DFT results

formula; space group; case; functional; result
ordered CdS₀.₂₅Se₀.₅Te₀.₂₅; Pm, No. 6; +1.5% uniaxial deformation along [010]; DFT-PBE; "orientationally averaged effective hole mass (harmonic average) 0.149 m_0; strain energy per atom 0.735 meV atom⁻¹; uniaxial stress (tension positive) 0.598 GPa"
In2Ga6Se5S3; P3m1; at 0.5 GPa; PBE+D3(BJ); change in cell volume -1.618 %
CsO; Immm, No. 71; -; optB86b-vdW; average electron effective mass 0.59 m_0
Pt₃Se₄Te₂; P3m1, No. 156; -; rev-vdW-DF2; atomic volume 21.9 Å^3/atom
ordered Mg₀.₁₂₅Cd₀.₃₇₅Zn₀.₅O; Pm, No. 6; -; MACE-MPA-0 (machine-learned potential); enthalpy of formation -1.53 eV per atom
LiBiPb₂O₆; R3, No. 146; ε_biax = -1% in the (0001) plane; AM05; theoretical direct band gap 1.157 eV
brucite H₂MgO₂; -; -; rVV10; frequency of the highest optical mode at Γ in the computed cell 3676 cm^-1
CsAuTe; Pmma, No. 51; (001) biaxial strain, ε_∥ = -3.6%, ε_⊥ = 0; DFT-PBEsol; lowest zone-center optical phonon frequency (negative if imaginary) 43.56 cm^-1